Pd₃PtCu₂Al₂ (space group Fmm2, orthorhombic); hybrid DFT (HSE06); formation enthalpy: -0.78 eV atom⁻¹
Ti4NiZn (space group P4/mmm); hybrid DFT (HSE06) (remark: doubtful: it includes the strain energy of another functional's geometry); formation enthalpy: -0.22 eV atom⁻¹
Mg₂Cd₃SeTe₄ (space group R3m, rhombohedral); DFT (LDA) (remark: doubtful: it includes the strain energy of another functional's geometry); formation enthalpy: -0.55 eV atom⁻¹
NiCu₂Zn₃ (space group P3̄m1, trigonal); DFT-PBEsol; formation enthalpy: -0.15 eV atom⁻¹
sodium gallate (space group I4̄2d, tetragonal); MS1 (remark: doubtful: it includes the strain energy of another functional's geometry); formation enthalpy: -1.96 eV atom⁻¹
Sr₅MgSn₂O (space group Cm, monoclinic); DFT (r2SCAN); formation enthalpy: -1.05 eV atom⁻¹
Mo₈Rh₄AlNi₃ (space group I4/mmm, tetragonal); DFT-PBEsol; formation enthalpy: -0.09 eV atom⁻¹
Ag₄Al₃ (space group R3m, rhombohedral); PET-OMAD-S (machine-learned potential); formation enthalpy: -0.05 eV atom⁻¹
SrPdTe (space group I41md); DFT (r2SCAN); formation enthalpy: -1.27 eV atom⁻¹
Pd₄BiAs₃ (space group Imm2, orthorhombic); r2SCAN+SOC (remark: doubtful: it includes the strain energy of another functional's geometry); formation enthalpy: -0.30 eV atom⁻¹
TiSiGe (space group Fdd2, orthorhombic); AM05 (remark: doubtful: it includes the strain energy of another functional's geometry); formation enthalpy: -0.60 eV atom⁻¹
Li₂SnS₃ (space group Cmc2₁, orthorhombic); MACE-MPA-0+D3(BJ) (machine-learned potential); formation enthalpy: -1.01 eV atom⁻¹
CoCuAl₂ (space group Fm3̄m, cubic); hybrid DFT (HSE06) (remark: doubtful: it includes the strain energy of another functional's geometry); formation enthalpy: -0.23 eV atom⁻¹
Sn₃GeS₄Se₄ (space group Pm, monoclinic), 2D form, 1L; rVV10; formation enthalpy: -0.23 eV atom⁻¹
Hf₂CuGe₂ (space group C2/m, monoclinic); SG4 (remark: doubtful: it includes the strain energy of another functional's geometry); formation enthalpy: -0.66 eV atom⁻¹
Co₄Se₇S (space group R3, rhombohedral); SevenNet-0 (machine-learned potential); formation enthalpy: -0.28 eV atom⁻¹